Calculated properties

crystal	symmetry	case	method	remark	result
Y6Ag4AlGa	C2/m	-	DFT-HSE06	-	density of states within about 0.4 eV of the Fermi level 0.592 states/eV per atom; energy of mixing from Y3Ag2Al and Y3Ag2Ga in the P-3m1 structure -0.078 meV/atom
CdZn2SSe2	I-4m2	(100) surface, 4.0 Å film	HISS	-	calculated band gap 3.4 eV
NiSi	Pmmn	substitutional Al on the Ni site, site fraction 1/16	HISS	-	density of states within about 0.4 eV of the Fermi level 0.253 states/eV per atom
ZnWN2	P63/mmc	-	DFT-PBEsol	-	lowest optical phonon at the zone centre (negative if imaginary) 49.77 cm⁻¹
Ta2V2C3	C2/m	-	OFR2	-	density of states within about 0.2 eV of the Fermi level 0.517 states/eV per atom
AgRhF5	C2/c	-	TM	-	density of states within about 0.4 eV of the Fermi level 0.578 states/eV per atom; spin polarisation near the Fermi level -46.16 %; largest spin moment on one atom 0.441 μB
Cu2MnSiSe4	I-42m	-	DFT-HSE06	-	calculated widest gap near the Fermi level 1.822 eV; calculated gap between filled and empty levels 1.822 eV; largest spin moment on one atom 4.529 μB
NdZnAsO	P4/nmm	(100) surface, 4.0 Å film	EV93	-	net magnetic moment 0.8 μB/atom
WMo3S7Te	Pm	substitutional Bi on the Mo site (site 2 of 3), site fraction 1/12	r2SCAN+D3(BJ)	-	substitution energy 5.9 eV
InGa5As3Sb3	Pm	neutral In on the As site (site 3 of 3), periodic cell with 24 atoms	r2SCAN+SOC	-	calculated gap between filled and empty levels 0.000 eV
Co3CuAl4(110) surface	P2/m	t_film = 9.2 Å	DFT-r2SCAN	-	calculated band gap 0.0 eV
K2OsBr6	Fm-3m	-	TASK	-	density of states within about 0.4 eV of the Fermi level 0.410 states/eV per atom; spin polarisation near the Fermi level -99.96 %; largest spin moment on one atom 1.652 μB
Ti2V2GaS8	Imm2	(110) surface, 4.8 Å film	DFT-HSE06	-	calculated band gap 1.4 eV
Sc2Ir2O7	Fd-3m	neutral interstitial O, periodic cell with 44 atoms	HSEsol	-	density of states within about 0.4 eV of the Fermi level 0.211 states/eV per atom
2H-InAs	-	substitutional Hg on the In site, site fraction 1/18	DFT-r2SCAN	doubtful	substitution energy 1.5 eV
YFeSi	P4/nmm	-	PBEsol+DMFT	-	largest lasting moment of a d shell in the paramagnet 0.284 μB; largest instantaneous moment of a d shell 1.690 μB; mass enhancement of the quasiparticles 1.253
Y2P2TeSe	P-1	-	BLYP	doubtful: it includes the strain energy of another functional's geometry	formation energy -1.2 eV/atom
1T-TaS2	P-3m1	substitutional Ru on the Ta site, doped with 25% ruthenium	optB88-vdW	-	density of states within about 0.4 eV of the Fermi level 0.292 states/eV per atom
FeNi4(100) surface	C2/m	t_film = 7.1 Å	MEAM (force field)	-	surface energy 2.0 J/m2
Ag2Cu2AlInGa2Se4Te4	C2	-	DFT-PBEsol	doubtful: the gap is so narrow that the bands may be inverted	mean electron effective mass 0.04 m_e
Ti2CSb(11-20) surface	R-3m	t_film = 9.6 Å	DFT-r2SCAN	-	surface energy 1.7 J/m2
Mg2AuGaSe4	I-42m	(100) surface, 5.9 Å film	DFT (LDA)	-	electron affinity 4.4 eV
TiMnIrSn	F-43m	-	DFT-r2SCAN	-	hole mass (harmonic mean over directions) 0.360 m_e
Y3Au2Al	P4/mmm	neutral Al vacancy, 24-atom cell, μi = μi(pure element)	DFT-HSE06	doubtful: it includes the strain energy of another functional's geometry	formation energy 1.5 eV